Calculated properties

Calculations on SiH$_{2}$* dissociation to SiH* + H* over Si-terminated HfSi(210) (lattice constants b < c < a) with rev-vdW-DF2 (remark: not checked against measurements) yield a reaction energy (each species adsorbed separately) of 0.29 eV.
With r²SCAN+rVV10//rev-vdW-DF2, we obtain for dissociation of adsorbed Ru(CH$_{2}$C(CH)CH$_{2}$)(C$_{6}$H$_{6}$) into adsorbed Ru(C$_{6}$H$_{6}$) and adsorbed CH$_{2}$C(CH)CH$_{2}$ on Ru(0001) (remark: this method puts whole depositions too far uphill) a reaction energy (each species adsorbed separately) of -0.04 eV.
With rev-vdW-DF2, we obtain for CH$_{3}$CH$_{2}$CH$_{2}$C* → CH$_{3}$CH$_{2}$CHC* + H* on Ir(211) (remark: not checked against measurements) a reaction energy (each species adsorbed separately) of -0.31 eV.
With rev-vdW-DF2, we obtain for the reaction CH3NH2* → CH3NH* + H* on N/Ti-terminated TiN(100) (remark: not checked against measurements) a reaction energy (each species adsorbed separately) of 0.77 eV.